Simulation summary

At the DFT (PBEsol) level, the band of the bend of OH bonded to Si (mixed with the Si-O stretch of OH bonded to Si; motion of the slab's own bonds; 2 modes per cell) at the reacting site before the step O-H* + SiMe3(OEt) → O-SiMe2(OEt)* + CH4 on α-cristobalite SiO2(101) with 4.9 single silanols per nm² (1.6 nm² cell) (remark: such values missed their lab check in r2SCAN+rVV10) shows an intensity-weighted harmonic frequency ΣI_iω_i/ΣI_i of 991 cm^-1.
At the spin-polarized r2SCAN+rVV10 on geometries relaxed without spin level, an orthorhombic (Pca2_1) Hf0.5Zr0.5O2(001) ferroelectric capacitor with Ti-terminated TiN(111) electrodes at zero bias (8 cation planes thick, ordered alloy, rock-salt TiN strained to fit the film, abrupt single-domain model, polarization counted from cubic fluorite, with 1/2 O removed and 1/2 N added for each outermost cation at its top interface, at the top electrode) (remark: the same calculation in r2SCAN+rVV10 missed its lab check; includes any change in the interface's bonding) shows a switching-induced shift of the electron injection barrier (P away from minus toward the electrode) of 0.56 eV.